Computed values

| Compound | Space group | System | Method | Remark | Activation energy of diffusion at a fixed vacancy concentration [eV] |
|---|---|---|---|---|---|
| TiSi | Pnma | Au migration by the vacancy mechanism, on Si's site, paired with a vacancy of Si, axes b < c < a | RPBE on r²SCAN geometries | the same calculation in r2SCAN missed its lab check | 2.77 |
| Ru2Al3 | I4/mmm | Mo migration by the vacancy mechanism, on Al's site, paired with a vacancy of Al | PBEsol on r²SCAN geometries | the same calculation in r2SCAN missed its lab check | 0.81 |
| IrO2 | P4_2/mnm, #136 | vacancy-mediated Mn diffusion, substitutional on the Ir site, paired with V_Ir | r2SCAN | this method missed its lab check; a saddle isn't fully relaxed; a lower path may be missing | 4.53 |
| ScAl | Pm-3m, #221 | vacancy-mediated vanadium diffusion, substitutional on the Sc site, paired with V_Sc | PBEsol on r²SCAN geometries | the same calculation in r2SCAN missed its lab check; the whole cell distorts, so it may depend on the cell's size; an upper bound | 1.40 |